DFT results

formula & space group & system & theory & remark & result \\
\hline
MoPtSe3Te & Cm & - & r2SCAN+rVV10 & - & density of states within about 0.2 eV of the Fermi level 0.686 states/eV per atom \\
AgAuBi2Sr2 & P-4m2, tetragonal & - & v2-sregTM & - & density of states within about 0.2 eV of the Fermi level 0.084 states/eV per atom \\
Co2ErZr & Fm-3m, cubic & -3% biaxial strain in the (110) plane & HSE06 & - & density of states within about 0.2 eV of the Fermi level 0.395 states/eV per atom; spin polarisation near the Fermi level 30.45 %; largest spin moment on one atom 2.748 μB; energy relative to the unstrained cell 22.89 meV/atom; mean in-plane stress, positive in tension -6.974 GPa \\
C2Pd2Pt & C2, monoclinic & - & PBEsol & - & density of states within about 0.2 eV of the Fermi level 0.445 states/eV per atom \\
B20 CrSi & - & - & TPSS & doubtful: the average over energy may be far from the value at the Fermi level itself, and can even change the other way & density of states within about 0.2 eV of the Fermi level 1.037 states/eV per atom \\
Al4Co3Ni & P4/mmm, tetragonal & - & SCAN & - & density of states within about 0.2 eV of the Fermi level 0.541 states/eV per atom \\
Ga2IrNi3Re2 & P-4m2, tetragonal & on the lattice of Mn2IrNi3Ga2 & HSE06 & - & density of states within about 0.2 eV of the Fermi level 0.564 states/eV per atom \\
V2AlN & P63/mmc & on the lattice of Ti2AlN & r²SCAN & - & density of states within about 0.2 eV of the Fermi level 0.804 states/eV per atom \\